Calculated properties

Crystal	Symmetry	Case	Theory	Remark	Result
Cd2CoPtN	P4/mmm	-	PET-OMat-S (machine-learned potential)	-	enthalpy of formation 0.18 eV/atom
tetragonal Cs₄TaSb₃N₈	P4̄	-	MACE-MPA-0 (machine-learned potential)	without LO-TO splitting	ω_max(Γ) 892 1/cm
trigonal Mg₂Al₂Se₃Te₂	P3̄m1	-	vdW-DF	-	enthalpy of formation -1.03 eV/atom
tetragonal CaRuO₄	I4₁/amd	under biaxial strain of -2% in the (001) plane	DFT (PBEsol)	-	hole conductivity effective mass (directional harmonic mean) 2.759 m0; largest single-site spin moment (m_max) 0.973 Bohr magnetons; total energy per atom referenced to zero strain 5.830 meV atom⁻¹; mean in-plane normal stress in the tension-positive convention -3.023 GPa